First-principles data

Formula; System; Functional; Remark; Core-level F 1s binding energy (from the vacuum level of the adsorbate-free surface, calibrated to one measured line) [eV]
a-HfO2 with F coverage of 6.7 nm⁻²; "F atom (bonded to B, and to Hf of the surface; one of 2 alike) of intact adsorbed BF3, 0.84 nm⁻² coverage"; r2SCAN ΔSCF on r2SCAN+rVV10 geometries; "its lab check passed, but had no case like this; one small patch, and a learned potential made the glass; the surface is metastable, as it has a lower form"; 691.92